Simulation summary

| crystal | space group | system | theory | result |
|---|---|---|---|---|
| Si₇C | P4̄3m | - | revTPSS | density of electronic states g(E) within roughly 0.4 eV on either side of the Fermi level 0.091 states/eV per atom |
| CoAl₅ | P2/m | - | DFT-LDA | density of electronic states g(E) within roughly 0.4 eV on either side of the Fermi level 0.415 states/eV per atom |
| ordered Sn₀.₅Ge₀.₂₅Si₀.₂₅ | R3m | - | r2SCAN meta-GGA | density of electronic states g(E) within roughly 0.4 eV on either side of the Fermi level 0.154 states/eV per atom |
| Ti₂WNbSi₄ | Pmm2 | - | vdW-DF-C09 | density of electronic states g(E) within roughly 0.4 eV on either side of the Fermi level 0.491 states/eV per atom |
| ZrTa₂C₃ | Pmmm | neutral carbon-site vacancy (site 1 of 4), supercell of 24 atoms | GGA-PBE | density of electronic states g(E) within roughly 0.4 eV on either side of the Fermi level 0.279 states/eV per atom |
| WTi₃Si₄ | Pmm2 | manganese substitutional on titanium (site 1 of 3), 1 of 12 replaced | GGA-PBEsol | density of electronic states g(E) within roughly 0.4 eV on either side of the Fermi level 0.570 states/eV per atom |
| Fe₃NiB₄ | Pm | - | GGA-PBEsol | density of electronic states g(E) within roughly 0.4 eV on either side of the Fermi level 0.652 states/eV per atom; spin polarization ratio near the Fermi energy -50.55 %; maximum site-projected spin moment 0.890 μ_B; ΔE_mix vs. Pnma FeB and Pnma NiB -15.58 meV/atom |
| Si₂GeC | P4̄m2 | - | rSCAN | density of electronic states g(E) within roughly 0.4 eV on either side of the Fermi level 0.165 states/eV per atom |
| Li₂AuAlAs₂ | R3m | - | revPBE+D3(BJ) | density of electronic states g(E) within roughly 0.4 eV on either side of the Fermi level 0.124 states/eV per atom |
| Sn₂S₂SeTe | P3m1 | - | vdW-DF-C09 | density of electronic states g(E) within roughly 0.4 eV on either side of the Fermi level 0.251 states/eV per atom |
| TaAl | P4/mmm | neutral Ta vacancy, 32-atom cell | GGA-PBE | density of electronic states g(E) within roughly 0.4 eV on either side of the Fermi level 0.487 states/eV per atom |
| Pb₂ZrTaO₆ | P4/mmm | nitrogen substitutional on oxygen (next to 2 Ta), 16.7% N substitution | GGA-PBEsol | density of electronic states g(E) within roughly 0.4 eV on either side of the Fermi level 0.003 states/eV per atom |
| CaAu₂Cd | Fm3̄m | - | GGA-PBEsol | density of electronic states g(E) within roughly 0.4 eV on either side of the Fermi level 0.360 states/eV per atom |
| TiRuGe | P4/nmm | zinc substitutional on germanium, 1 of 8 replaced | vdW-DF-cx | density of electronic states g(E) within roughly 0.4 eV on either side of the Fermi level 0.584 states/eV per atom |
| ordered W₀.₂₅Mo₀.₇₅N | P6̄m2 | - | rSCAN | density of electronic states g(E) within roughly 0.4 eV on either side of the Fermi level 0.387 states/eV per atom |
| Co4Al3Fe | Im-3m | - | GGA-PBEsol | density of electronic states g(E) within roughly 0.4 eV on either side of the Fermi level 0.520 states/eV per atom; spin polarization ratio near the Fermi energy 18.21 %; maximum site-projected spin moment 2.683 μ_B |